First-principles data

LDA + Kubo-Greenwood on PBEsol geometries gives Ta randomly substituted for Ti in cubic titanium nitride (TiN) [Fm-3m] (12.0 per 100 lattice sites, or 24% of the Ti sites, atoms at rest, averaged over directions) (remark: spin-orbit coupling, which is left out, could raise it) a residual resistivity of 3.6 μΩ cm and a residual resistivity per defect concentration of 0.30 μΩ cm per % of sites.

harmonic transition-state theory on r2SCAN+rVV10//rev-vdW-DF2 predicts that HF* → F* + H* on F-precovered Rh(111) (11.9 F atoms/nm²) (1.01 nm² cell) (remark: the same calculation in rev-vdW-DF2 missed its lab check on clean surfaces' barriers; an adsorbed state may be short-lived; the barrier may be too high, as the path starts above the reactants' lowest state; a lower path, on which other bonds change too, may exist; only an estimate, as no saddle converged; the slab's lower magnetic state isn't used) has a log10 of the forward rate constant in s⁻¹ (200 °C) of -11.8, a log10 of the forward rate constant in s⁻¹ (300 °C) of -7.4 and a log10 of the forward rate constant in s⁻¹ (400 °C) of -4.3.

LDA on r2SCAN+rVV10 geometries gives a freestanding rutile-type SnO2 (P42/mnm) nanosheet with (110) faces and a thickness of 6 cation layers (2×1 cell, bare, doped with 2 Ga for Sn and 1 O vacancy per 43 Å² cell, dopants in the middle layers) (remark: not checked against measurements) a solution energy (taking up β-Ga2O3 and giving off rutile SnO2) of 0.869 eV per Ga and a magnitude of the change on doping in the vacuum-level step of 0.05 eV.

HSE06 ΔSCF on r2SCAN geometries predicts that an O atom (of a hydroxyl; neighbours Ga at 1.89 Å (which has 4 O), Zn at 2.03 Å (4 O); H at 0.969 Å; 0.97 Å from the defect) at interstitial H (charge -1; as a hydroxyl; nearest metals Ga at 2.5 Å, Zn at 2.6 Å, Ga at 2.7 Å, Zn at 2.7 Å and Zn at 2.7 Å) in a-Ga-Zn-O (cation ratio Ga:Zn = 1:2) (remark: a learned potential made the glass; metals trap two of the electrons, and in HSE06 such forms are almost never as stable as charge +1; without the cell's charged background, about 0.2 eV higher per unit of positive charge) has a core-level O 1s binding-energy shift (relative to its element's mean in the defect-free film) of 1.44 eV.

HSE06 gives an O vacancy near the interface of Al2O3/SiO2 on Si(001) (1.4 Å into the amorphous SiO2 from interface 4, the lower (001) face of Si against SiO2, at a site bonded to 2 Si) (remark: one site in one model; one charge is only metastable; this method missed its lab check) a vertical level above valence band of Si (charge +1 to 0) of 0.67 eV, a relaxation energy after the vertical transition (charge +1 to 0) of 1.22 eV and a mass-weighted displacement ΔQ between the charge states (+1/0) of 12.2 amu^½ Å.

r2SCAN gives interstitial S in TaN [P-62m] (S takes a site of N and pushes that atom out, under 1 bar of S2, if no compound forms) (remark: not checked against measurements; the small cell strains the interstitial, raising its energy) a log10 of the solubility in S atoms per host atom (100 °C) of -57.6, a log10 of the solubility in S atoms per host atom (400 °C) of -34.2 and a log10 of the solubility in S atoms per host atom (800 °C) of -23.2.

ωB97M-V//ωB97X-D3(BJ) gives the gas-phase ligand exchange Pt(acac)2 + SiCl4 → Pt(acac)Cl + SiCl3OC(CH3)(CHC(CH3)(O)) (acac: acetylacetonate) a Eckart tunneling factor at the highest transition state (100 °C) of 1, a Eckart tunneling factor at the highest transition state (200 °C) of 1, a Eckart tunneling factor at the highest transition state (300 °C) of 1 and a Eckart tunneling factor at the highest transition state (400 °C) of 1.

r2SCAN+rVV10 gives the reaction Ga-O + CH3OH → Ga-OCH3 + H-O of one molecule with one Ga-O bond in glassy InGaZnO4 (at one 1.86 Å bond picked as typical, with the attacked Ga bonded to 5 O, and the leaving O to 2 Ga, 1 In and 1 Zn at angles of 91°, 100° and 158° to the bond, in the product) (remark: a learned potential made the glass; other bonds change too; the attacked bond doesn't fully break) a Bader charge of the attacked Ga of 1.94 e, a Bader charge of the leaving O of -1.26 e, a Bader charge of the molecule's O of -1.23 e and a Bader charge of the transferred H of 0.60 e.

r2SCAN+rVV10//rev-vdW-DF2 gives CHCHCHC adsorbed on Ir(111) precovered with 5.8 O per nm² (1.03 nm² cell) (remark: the same calculation in rev-vdW-DF2 missed its lab check on clean surfaces) a formation energy (against CH4(g) and H2(g)) of 4.51 eV and a change in adsorption energy from the clean surface (positive if weaker) of 0.70 eV.

RPBE on r2SCAN geometries predicts that Pd_Ru in a-Ru37Ta37N26 (mean over sites) (remark: not checked against measurements; a learned potential made the glass; some hops end in hardly any well; only 2 sites gave a value; sites were chosen for an easy hop of the host's atom) has a barrier to hop into a neighbouring Ru vacancy of 0.71 eV and an activation energy of the vacancy hop relative to Ru's own (barrier difference less binding) of -0.68 eV.

rev-vdW-DF2 gives the band of the O-H stretch of hydrogen-bonded OH bonded to Si (one mode per cell) at the reacting site before the step Al-O-H* + Hf(NMe2)4 → Al-O-Hf(NMe2)3* + HNMe2 (earlier: AlMe3 monomer binds at O-H and loses Me as CH4, then H2O replaces the grafted group's Me with OH, releasing CH4 (twice)) on (101) surface of α-cristobalite SiO2 with 4.9 Q³ silanols/nm² (1.6 nm² cell) a mean length of the stretching bonds of 1.004 Å.

DD-PBE0 on HSE06 geometries gives Os at the Zr position in monoclinic zirconium dioxide (charge -3, spin 1/2, about C1 symmetry, nucleus: Os with 4 O at 1.97 to 2.09 Å and 1 Zr at 2.64 Å, part of the defect and with the most spin) (remark: transition-metal guests' couplings missed their lab check; this charge is never the stable one; the orbital term is left out, and may be large; the isotropic part lacks core polarization) an axial ¹⁸⁹Os hyperfine coupling b (A∥ = a + 2b) of -74.6 MHz.